DFT results

Formula	Case	Theory	Remark	Result
near-interface N dangling bond back-bonded to two Si and one Ga for Si$_3$N$_4$ on polar Al$_{0.25}$Ga$_{0.75}$N faces	a-Si$_3$N$_4$, 1.3 Å from interface 1 on metal-polar Al$_{0.25}$Ga$_{0.75}$N(0001)	HISS	one site in one model; the carrier is trapped on other atoms nearby; involves a charge at which the stack's own anions bond to each other; the same calculation in HSE06 missed its lab check	E(+1/0) − E$_V$, with E$_V$ of Al$_{0.25}$Ga$_{0.75}$N 1.40 eV
near-interfacial nitrogen vacancy in the Al$_2$O$_3$/Al$_{0.25}$Ga$_{0.75}$N(0001) system	0.9 Å inside Al$_{0.25}$Ga$_{0.75}$N from its N-polar (000$\bar{1}$) interface with Al$_2$O$_3$ (interface 2), bonded to 1 Al and 3 Ga	r²SCAN	one site in one model; a metastable level in HSE06; the same calculation in HSE06 missed its lab check	E(+2/+1) − E$_V$, with E$_V$ of Al$_{0.25}$Ga$_{0.75}$N 0.43 eV
interstitial H near the SiO$_2$/Al$_{0.25}$Ga$_{0.75}$N interfaces on both polar faces	interface 2: SiO$_2$ on the (000$\bar{1}$) N-terminated face of Al$_{0.25}$Ga$_{0.75}$N, site 4.8 Å into the Al$_{0.25}$Ga$_{0.75}$N, bonded to 1 N at q = +1, to 3 Al at q = -1	HISS	one site in one model; the same calculation in HSE06 missed its lab check	E(+1/-1) − E$_V$, with E$_V$ of Al$_{0.25}$Ga$_{0.75}$N 3.19 eV